Calculated properties

calcium nickel nitride [P4$_2$/mmc, #131]
functional: OFR2
formation energy: -0.8 eV/atom

ThScCu$_4$ (100) surface [F$\bar{4}$3m, #216]
functional: r2SCAN
surface formation energy: 1.3 J/m2

GeSb [R-3m]
functional: r2SCAN
D$_{calc}$: 5.96 g/cc
formation energy with respect to competing phases: 148 meV atom⁻¹
atomisation energy per atom: 3.06 eV/atom
total DOS at the Fermi energy: 0.32 per eV per atom

RbHfAsS [R3m, #160]
functional: r2SCAN
formation energy: -1.3 eV/atom

MgRuSi [Fdd2, #43]
functional: r2SCAN
D$_{calc}$: 6.11 g/cc
formation energy with respect to competing phases: 185 meV atom⁻¹
atomisation energy per atom: 4.56 eV/atom

Nd$_2$Ir [Pnnm, #58]
functional: r2SCAN
remark: 4f moments left out
net spin moment: 0.0 μB/atom

LaAu$_2$Si$_2$ [I4/mmm, #139]
functional: r2SCAN
D$_{calc}$: 9.99 g/cc
formation energy with respect to competing phases: -34 meV atom⁻¹
atomisation energy per atom: 4.70 eV/atom
total DOS at the Fermi energy: 0.26 per eV per atom

InAlSiS$_4$ [I222, #23]
functional: a learned potential, on slabs that it relaxed and DFT didn't
⟨γ⟩_Wulff (MLIP-relaxed slabs, not DFT-relaxed): 0.26 J/m2
fractional contribution of the dominant facet family to the Wulff surface area, using MLFF-relaxed rather than DFT-relaxed slabs: 30 %
Wulff shape flatness (MLIP-relaxed slabs, no DFT relaxation): 1.05
equilibrium morphology elongation (slabs optimised with an ML potential, not with DFT): 4.57
Wulff particle sphericity Ψ (surface slabs relaxed by a machine-learning force field, not DFT): 0.73

CoNi$_7$ [P2$_1$/m, #11]
functional: r2SCAN
volume per atom: 11 Å3/atom

Sn$_5$Ge$_3$O$_{12}$ [R$\bar{3}$, #148]
functional: r2SCAN
G-modulus: 24 GPa
modulus of elasticity: 59 GPa

SnGe$_2$Si [I$\bar{4}$2d, #122]
functional: r2SCAN+rVV10
net spin moment: 0.0 μB/atom

Ca$_2$CuAl$_2$Si$_3$ [P3m1, #156]
functional: PBEsol
formation energy: -0.3 eV/atom

LiSr$_3$YMg$_7$N$_8$ [P3m1, #156]
functional: r2SCAN
bulk modulus B$_0$: 106 GPa

Rh2InAs [P21/c]
functional: r2SCAN
G-modulus: 58 GPa
modulus of elasticity: 153 GPa

MgBe$_6$N$_4$ (10$\bar{1}$0) surface [P$\bar{3}$m1, #164]
functional: r2SCAN
workfunction: 1.8 eV

Ir$_5$Si$_4$ (100) surface [P2$_1$/m, #11]
functional: r2SCAN
workfunction: 5.1 eV

B4AsP3 [P63mc]
functional: the study of doping limits (r2SCAN+rVV10, against HSE06's band edges)
E$_{pin}$(p-type) − E$_{VBM}$: -1.27 eV
n-type Fermi-level pinning position below the conduction band edge: -0.36 eV

Sr$_3$Nb$_4$O$_{12}$ [Pmma, #51]
functional: r2SCAN
bulk modulus B$_0$: 178 GPa

AlRhF$_6$ (11$\bar{2}$0) surface [R$\bar{3}$, #148]
functional: r2SCAN
surface formation energy: 1.1 J/m2

RbHf12B16Bi7 [P3m1]
functional: r2SCAN+rVV10
remark: with spin-orbit coupling
formation energy with respect to competing phases: 61 meV atom⁻¹

La$_2$GaAlO$_6$ [R$\bar{3}$, #148], ion: Cu, by: interstitial, directions: 1
functional: HSE06 (on a learned potential's structures, which DFT didn't relax again where its forces were small, with any size correction from that potential's own relaxations, and in HSE06's lattice)
HSE06-calculated migration energy E$_m$ of Cu_i along the easiest route: 0.74 eV

KCu$_2$PaSe$_4$ [C2/m, #12]
functional: r2SCAN
volume per atom: 26 Å3/atom

MgNiP [Pnma, #62]
functional: r2SCAN
formation energy: -0.7 eV/atom

Tc$_3$RuO [P$\bar{3}$m1, #164]
functional: r2SCAN
D$_{calc}$: 10.29 g/cc
formation energy with respect to competing phases: 37 meV atom⁻¹
atomisation energy per atom: 6.09 eV/atom
total DOS at the Fermi energy: 0.59 per eV per atom

L12 FeNi$_3$
functional: r2SCAN
elongation of the equilibrium morphology: 1
Wulff shape flatness: 1
largest {hkl} Wulff area fraction: 57 %
area-weighted mean surface energy from the Wulff construction: 2.40 J/m2
formation energy of a 5 nm nanoparticle: 0.078 eV/atom
equilibrium crystal shape (ECS) sphericity Ψ: 0.94

Cs16Ag7Bi8GaCl48 [Fm-3m], (111) surface
functional: r2SCAN
surface formation energy: 0.2 J/m2

Pd2Sc23Ga7O48 [P1]
functional: HSE06
formation energy: -3.1 eV/atom

tin(IV) fluoride [I4/mmm, #139]
functional: r2SCAN+rVV10
formation energy: -2.7 eV/atom
expt.: formation enthalpy -1188 kJ/mol (298.15 K)

ZnBeTe$_2$ [R3m, #160], hydrogen interstitial defect (H$_{i}$)
functional: r2SCAN, against HSE06's band edges
depth of the donor charge transition level from the CBM: 2.07 eV
energy of the defect's acceptor level (E$_{VBM}$ = 0): 0.54 eV
deepest defect transition level, from the nearer of the VBM and CBM: 0.54 eV
ΔE$_{form}$(H_i, q = +1) at the VBM: 1.47 eV

LiPtSc$_6$I$_{12}$ [R$\bar{3}$, #148]
functional: r2SCAN+rVV10
calculated bandgap energy: 0.2 eV

MoSb$_2$S (101) surface [P$\bar{1}$, #2], slab: large
functional: r2SCAN
E$_{ads}$(H) from r2SCAN: -0.15 eV
ΔE_OH* (r2SCAN): -0.09 eV
r²SCAN adsorption energy difference ΔE_H − ΔE_OH: -0.06 eV

TiInB [P$\bar{6}$m2, #187]
functional: PBEsol
formation energy: -0.6 eV/atom